First-principles data

Task: estimate the LDA result for ordered Mg0.5Cd0.5Te0.5S0.5 [Cm].
Answer: theoretical E_gap 1.1 eV

Task: estimate the r²SCAN result for Ga2Al5As4Sb3 [R3m].
Answer: theoretical E_gap 0.2 eV